Calculated properties

According to r²SCAN+rVV10 with HSE06 band edges, As on Sb's site in SbAsSe3 in Pnma (in the growth that favours it most) has a defect formation energy with E_F halfway between the VBM and CBM of 0.06 eV.

At the r²SCAN with HSE06 band edges level, substitutional In on the Zn site in ZnS (zinc sulfide) in P3m1 (site 1b at 1/3 2/3 0.38) (remark: further charges may be stable) shows a no. of unpaired e⁻ (charge +1) of 0.00 and a no. of unpaired e⁻ (charge 0) of 1.

At the r²SCAN with HSE06 band edges level, Al on Li's site in K2LiAlP2 in Ibam (in the growth that favours it most) shows a defect formation energy with E_F halfway between the VBM and CBM of 0.88 eV.

According to r2SCAN, the (11-2) surface of Hf3ZrO8 in P-1 (ending in 2 O over 2 O and 2 O) has an E_surf of 1.2 J m⁻².

At the r²SCAN with HSE06 band edges level, substitutional Mg on the Cu site in stannite copper zinc germanium sulfide in I4̄2m (in the growth that favours it most) (remark: further charges may be stable) shows a defect formation energy with E_F halfway between the VBM and CBM of 0.88 eV.

According to r²SCAN+rVV10, Pt2SnS6 in C2/m has an exfoliation energy of 19.4 meV Å⁻², an exfoliation energy per atom of 71 meV/atom and a monolayer E_vac − E_VBM of 6.45 eV.

According to HSE06, interstitial N in Ca₃AlN₃ in P2₁/c (remark: further charges may be stable) has a (+3/+1) charge transition level above the VBM of 0.48 eV, a (+3/+1) charge transition level below the CBM of 3.16 eV, a (+1/0) charge transition level above the VBM of 0.98 eV, a (+1/0) charge transition level below the CBM of 2.66 eV, a (0/−1) charge transition level above the VBM of 1.33 eV and a (0/−1) charge transition level below the CBM of 2.31 eV.

At the HSE06 level, substitutional F on the Te site in Mg₂Cd₂Te₃Se in C2 (site 2a at 0 0.26 0) shows a (+1/−1) charge transition level above the VBM of 1.75 eV and a (+1/−1) charge transition level below the CBM of 0.57 eV.